Simulation summary

When the neutral P_i defect in In7NP3As3 (Imm2, No. 44) (28-atom cell, from the pure elements) is calculated with GGA-PBEsol, the formation energy is 2.46 eV.

We ran HSE06 hybrid DFT on the neutral V_N defect (site 2 of 2) in In6N2PAs3 (P1, No. 1) (24-atom cell, from the pure elements) (remark: doubtful: it includes the strain energy of another functional's geometry) and found that its formation energy is 0.45 eV.

When the neutral C_i defect in CoPt6Sn (P4/mmm, No. 123) (32-atom cell, from the pure elements) is calculated with r2SCAN meta-GGA (remark: doubtful), the formation energy is 2.69 eV.

When a neutral Se vacancy in BaCu2GeS3Se (P1) (32-atom cell, from the pure elements) is calculated with r2SCAN meta-GGA, the formation energy is 1.66 eV.

We ran MACE-MPA-0 (machine-learned potential) on the neutral Mg_i defect in Mg2RhIn3 (Pmma, No. 51) (24-atom cell, from the pure elements) and found that its formation energy is 1.32 eV.

When a neutral Se vacancy (site 3 of 4) in TiMo3Se8 (Pmm2) (48-atom cell, from the pure elements) is calculated with r2SCAN meta-GGA (remark: doubtful: it includes the strain energy of another functional's geometry), the formation energy is 3.04 eV.

We ran DFT-LDA on a neutral Zn vacancy in Zn2Cr3GaSe8 (R-3m) (28-atom cell, from the pure elements) (remark: not the ground state; doubtful: it includes the strain energy of another functional's geometry) and found that its formation energy is 2.07 eV.

When the neutral V_Pd defect (next to 2 Fe, 4 Pd and 6 Pt) in Fe2Pt5Pd5 (C2/m, No. 12) (36-atom cell, from the pure elements) is calculated with r2SCAN meta-GGA, the formation energy is 1.21 eV.

When the neutral Ge_Si defect (site 2 of 5) in GeSi7 (Pmma, No. 51) (32-atom cell, Si-rich) is calculated with DFT-LDA (remark: doubtful: it includes the strain energy of another functional's geometry), the formation energy is -0.05 eV.

When the neutral Pd_Sb defect (5-fold site) in La2Pd4Sb3As (P-4m2, No. 115) (30-atom cell, from the pure elements) is calculated with r²SCAN+SOC (remark: doubtful: it includes the strain energy of another functional's geometry), the formation energy is 2.28 eV.

We ran GGA-PBEsol on the neutral K_i defect in KH (Fm-3m, No. 225) (32-atom cell, H-rich) and found that its formation energy is 3.16 eV.

When the neutral V_Te defect (site 2 of 3) in Sr2GeTe4 (Ama2, No. 40) (28-atom cell, from the pure elements) is calculated with DFT-LDA (remark: doubtful: it includes the strain energy of another functional's geometry), the formation energy is 1.61 eV.

When the neutral H_i defect in MnCr2GeS6 (R3, No. 146) (30-atom cell, from the pure elements) is calculated with DFT-LDA (remark: doubtful: it includes the strain energy of another functional's geometry), the formation energy is -0.39 eV.

When the neutral V_Rb defect in RbGaPH (P3m1, No. 156) (36-atom cell, from the pure elements) is calculated with r2SCAN meta-GGA, the formation energy is 2.37 eV.

When the neutral V_Si defect (next to 3 Ge and 1 Si) in Sn3Ge5Si4 (Cm, No. 8) (36-atom cell, from the pure elements) is calculated with HSE06 hybrid DFT (remark: doubtful: it includes the strain energy of another functional's geometry), the formation energy is 1.82 eV.

We ran r²SCAN+SOC on the neutral V_W defect in WSi5C6 (Pmm2, No. 25) (48-atom cell, from the pure elements) (remark: doubtful: it includes the strain energy of another functional's geometry) and found that its formation energy is 1.76 eV.

We ran r2SCAN meta-GGA on the neutral V_Mo defect in MoPd5 (Cmmm, No. 65) (36-atom cell, Mo-rich) and found that its formation energy is 0.97 eV.

When the neutral Ar_i defect in Sr2MgIn7 (P-4m2, No. 115) (30-atom cell, from the pure elements) is calculated with BEEF-vdW (remark: doubtful: it includes the strain energy of another functional's geometry), the formation energy is 3.15 eV.

When the neutral V_Ru defect (next to 2 Rh and 10 Ru) in Ru5Rh (R32, No. 155) (24-atom cell, Ru-rich) is calculated with r2SCAN meta-GGA, the formation energy is 2.53 eV.

We ran AM05 on the neutral H_i defect in SrSbAsO6 (P312, No. 149) (27-atom cell, from the pure elements) (remark: doubtful: it includes the strain energy of another functional's geometry) and found that its formation energy is 1.13 eV.

We ran HSE06 hybrid DFT on a neutral Ga vacancy (site 2 of 5) in InGa5N5Sb (P3m1) (36-atom cell, from the pure elements) (remark: doubtful: it includes the strain energy of another functional's geometry) and found that its formation energy is 1.17 eV.

When the neutral V_Al defect (9-fold site) in RhAl5 (I4/mcm, No. 140) (48-atom cell, Al-rich) is calculated with SevenNet-l3i5 (machine-learned potential), the formation energy is 1.00 eV.

When the neutral Sc_In defect (site 1 of 2) in ScIn2AlN4 (P2/m, No. 10) (32-atom cell, from the pure elements) is calculated with rVV10 (remark: doubtful: it includes the strain energy of another functional's geometry), the formation energy is -4.69 eV.

We ran r2SCAN meta-GGA on a neutral Co vacancy (site 3 of 3) in IrCo6Pt (Pmmm) (32-atom cell, from the pure elements) (remark: doubtful: it includes the strain energy of another functional's geometry) and found that its formation energy is 1.44 eV.

We ran WC on the neutral H_i defect in Y3GeTe2 (P-3m1, No. 164) (24-atom cell, from the pure elements) (remark: doubtful: it includes the strain energy of another functional's geometry) and found that its formation energy is -0.02 eV.

We ran GGA-PBEsol on the neutral V_As defect (next to 4 Nb and 2 Ta) in TaNb7As3P5 (C2, No. 5) (32-atom cell, from the pure elements) and found that its formation energy is 3.97 eV.

When a neutral Zr-on-Sn antisite in Hf2ZrSn2Se10 (P-3m1) (45-atom cell, from the pure elements) is calculated with DFT-LDA (remark: doubtful: it includes the strain energy of another functional's geometry), the formation energy is -2.42 eV.

When a neutral O interstitial in Ta15Ru (Pm-3m) (32-atom cell, Ru-rich) is calculated with MACE-MPA-0 (machine-learned potential), the formation energy is -2.43 eV.

When a neutral Mn vacancy (next to 3 Mn, 5 Ru and 6 V) in V2Mn3Ru3 (R3m) (32-atom cell, from the pure elements) is calculated with r2SCAN meta-GGA (remark: doubtful), the formation energy is 1.45 eV.

When the neutral V_H defect in YC3O6H3 (R3m, No. 160) (26-atom cell, from the pure elements) is calculated with GGA-PBEsol, the formation energy is 2.14 eV.

When the neutral Zr_Cu defect in CsCuZrSe3 (Cmcm, No. 63) (36-atom cell, from the pure elements) is calculated with vdW-DF2 (remark: doubtful: it includes the strain energy of another functional's geometry), the formation energy is 0.12 eV.

We ran HSE06 hybrid DFT on a neutral Cl vacancy (site 2 of 2) in Cs4HCl2Br (P2/m) (32-atom cell, from the pure elements) (remark: doubtful: it includes the strain energy of another functional's geometry) and found that its formation energy is 4.48 eV.